First-principles data

[r2SCAN with HSE06 band edges] wolframite-type MgMoO4, native Mg interstitial (Mg(i)), in the growth regime where the defect forms most readily (remark: further charges may be stable): formation energy with Fermi level in mid gap = -0.78 eV